- In₂Mg₆Zn [P4₂/mnm]: DFT (r2SCAN) mean imaginary part of the interband dielectric function from 800 to 2500 nm 62